First-principles data

A Ta_Sn-Sb_Sn pair in cassiterite (SnO₂) was studied in HSE06, where its binding energy Eb (Sb_Sn⁺¹ + Ta_Sn⁺¹ → (Sb_Sn-Ta_Sn)⁺², positive = bound) equals -0.32 eV. A Hᵢ-W_In pair in ZnGaInO₄ (space group P2/m) (ordered mixed crystal) was studied in r2SCAN, where its binding energy Eb (W_In⁺² + Hᵢ⁺¹ → (W_In-Hᵢ)⁺³, positive = bound) equals -0.43 eV and its binding energy Eb (W_In⁺¹ + Hᵢ⁺¹ → (W_In-Hᵢ)⁺², positive = bound) equals -0.20 eV. Within r2SCAN, the AuTi₃H₃(110) surface (space group Pm3̄n) (Au termination above TiH) is found to have an E_vac − EF of 4.55 eV. Within r2SCAN, the (10-11) surface of CeMgTl (space group P-62m) (ending in Mg over Ce and, on the other side, ending in Ce over Mg) is found to have an avg. surface energy γs of 1.03 J m⁻² and a directionally averaged mean tensile surface stress f of 0.5 N/m. the half-Heusler BiNiSc(111) surface (space group F4̄3m) (Sc termination above Ni, from the bulk band edges) was studied in r2SCAN, where its VBM depth below vacuum equals 3.31 eV. Within HSE06, the point defect Hᵢ in ZnSe₂O₅ (space group Pbcn) is found to have a (+1/-1) thermodynamic transition level above the valence band edge of 2.76 eV and a (+1/-1) thermodynamic transition level below the conduction band edge of 1.64 eV. Interstitial tungsten diffusion in wurtzite AlN (space group P6₃mc) (charge state +2, unpaired electrons: 2) was studied in r2SCAN, where its energy barrier for migration within the (0 0 1) plane equals 1.86 eV and its Em (3D, upper bound) equals 2.18 eV. Within r2SCAN with HSE06 band edges, the point defect Ru_Ti in ordered PbZr₀.₅Ti₀.₅O₃ (space group R3m) is found to have a (+4/+3) thermodynamic transition level above the valence band edge of 0.33 eV, a (+4/+3) thermodynamic transition level below the conduction band edge of 3.56 eV, a (+3/+2) thermodynamic transition level above the valence band edge of 0.42 eV, a (+3/+2) thermodynamic transition level below the conduction band edge of 3.47 eV, a (+2/+1) thermodynamic transition level above the valence band edge of 0.44 eV and a (+2/+1) thermodynamic transition level below the conduction band edge of 3.44 eV. the Nb₃ZrC₄(0001) surface (space group R3̄m) (a half layer of Zr termination above C) was studied in r2SCAN, where its surface energy per unit area equals 3.68 J m⁻². Within HSE06, the point defect Zr_Y in BiYO₃ (space group Pnma) is found to have a (+1/-1) thermodynamic transition level above the valence band edge of 2.68 eV and a (+1/-1) thermodynamic transition level below the conduction band edge of 1.27 eV. the IrSr₂O₄(101) surface (space group I4/mmm) (O termination above Sr and, on the other side, Sr termination above O) was studied in r2SCAN, where its avg. surface energy γs equals 1.22 J m⁻² and its directionally averaged mean tensile surface stress f equals 1.8 N/m. the AgCuSr₂As₂(101̄2) surface (space group P6̄m2) (CuAs termination above 2 Sr and, on the other side, AgAs termination above 2 Sr) was studied in r2SCAN, where its avg. surface energy γs equals 0.74 J m⁻², its unoccupied surface-state depth (Ec − Ess) equals 0.20 eV and its directionally averaged mean tensile surface stress f equals 0.3 N/m. the ordered Mg₀.₅Zn₀.₅O(112̄0) surface (space group R3̄m) (MgZnO₂ termination above MgZnO₂) was studied in r2SCAN, where its position of filled surface states above the valence band edge equals 0.66 eV, its unoccupied surface-state depth (Ec − Ess) equals 0.93 eV and its mean in-plane tensile surface stress equals 1.7 N/m. the FeMoV₂(110) surface (space group Fm3̄m) (FeMoV2 termination above FeMoV2) was studied in r2SCAN, where its E_vac − EF equals 4.57 eV. The point defect Mo_As in Ca₂BiO₆As (space group Cmc2₁) (in the growth limit that most favours this defect) was studied in r2SCAN with HSE06 band edges, where its defect formation energy E^f for a mid-gap Fermi level equals 0.42 eV. The point defect Zr_Sc in Sc₂ZnS₄ thiospinel (in the growth limit that most favours this defect) was studied in r2SCAN with HSE06 band edges, where its charge-state +1 formation energy (EF at the VB maximum) equals -1.58 eV and its charge-state 0 formation energy (EF at the VB maximum) equals -0.03 eV. the Ga₄Pt₂MgSc(102) surface (space group Amm2) (Sc termination above Ga and, on the other side, Mg termination above Ga) was studied in r2SCAN, where its avg. surface energy γs equals 1.30 J m⁻² and its directionally averaged mean tensile surface stress f equals 0.6 N/m. Within r2SCAN+rVV10 with HSE06 band edges, the point defect Cr_Ge in ordered GeSe₀.₇₅S₀.₂₅ (space group P1̄) (Wyckoff 2i, x = 0.24, y = 0.62, z = 0.62, growth conditions giving the defect its lowest formation energy) is found to have a defect formation energy E^f for a mid-gap Fermi level of 1.37 eV. the VZrO₄(111̄) surface (space group P2/c) (O termination above 2 O) was studied in r2SCAN+U, where its sphere-integrated magnetic moment of the topmost vanadium atoms equals 0.74 μB. Within r2SCAN with HSE06 band edges, the point defect Cl_O in AlSr₂BaO₄F (space group I4/mcm) (in the growth limit that most favours this defect) is found to have a defect formation energy E^f for a mid-gap Fermi level of 1.57 eV. Within r2SCAN+U, the MnCs₃O₃(010) surface (space group P1̄) (Cs termination above Cs and 2 O) (remark: The ionisation energy lies outside the usual range, so it may be wrong) is found to have a sphere-integrated magnetic moment of the topmost manganese atoms of 3.14 μB. the Rh₅RuY₆(010) surface (space group Cmmm) (Y₂Rh₂ termination above Y₂RuRh) was studied in r2SCAN, where its outward relaxation of surface Y atoms relative to the slab center equals 0.04 Å and its outward relaxation of surface Rh atoms relative to the slab center equals -0.23 Å. Sb on Ga's site in Ga4AlSb5 (space group R3m) (site 3a at 0 0 0) was studied in r2SCAN+rVV10 with HSE06 band edges (remark: further charges may be stable), where its emission FWHM at 300 K for electron capture in charge state +2 equals 0.17 eV. the CuHoS₂(100) surface (space group Pnma) (S termination above Ho, from the bulk band edges) was studied in r2SCAN (remark: 4f levels left out), where its EA equals 3.78 eV.